Crystal & Symmetry & System & Theory & Result & measured \\
\hline
Ga5AlP4As2 & P3m1 & - & GFN1-xTB (tight binding) & single-crystal elastic constant C44 30.24 GPa; ν_VRH 0.276; Vickers hardness (empirical model) 4.588 GPa; isotropic aggregate VP 5.103 km/s; vt (polycrystal) 2.841 km/s; Debye temperature ΘD from the average sound velocity 327.1 K & - \\
BeTe & F-43m & +2.25% shear strain between [110] and [001] & r2SCAN0 & calculated smallest direct gap 5.147 eV & unstrained BeTe (F-43m): smallest direct gap 4.1 eV (298 K) \\
MgSn3O4 & Pmm2 & - & TASK & direction-averaged hole mass mh (harmonic mean) 0.657 m0 & - \\
CaMgTl2 & Fm-3m & - & MS0 & volume 25.8 Å³ per atom & - \\